{"formula": "gaseous Ru(CO)3(tBu-dad)", "case": "name: tricarbonyl(1,4-di-tert-butyl-1,4-diazabutadiene)ruthenium", "xc": "ωB97M-V//ωB97X-D3(BJ)", "C 2p share of the orbital emptied by vertical ionization [%]": 34, "Ru 4d share of the orbital emptied by vertical ionization [%]": 28, "N 2p share of the orbital emptied by vertical ionization [%]": 17, "C 2s share of the orbital emptied by vertical ionization [%]": 8, "O 2p share of the orbital emptied by vertical ionization [%]": 6, "share of the orbital emptied by vertical ionization that lies outside the free atoms' occupied shells [%]": 6}
{"formula": "gaseous PdCpH", "case": "name: (cyclopentadienyl)hydridopalladium", "xc": "ωB97M-V//ωB97X-D3(BJ)", "C 2p share of the orbital emptied by vertical ionization [%]": 72, "Pd 4d share of the orbital emptied by vertical ionization [%]": 27, "root-mean-square radius of the orbital emptied by vertical ionization [Å]": 1.9}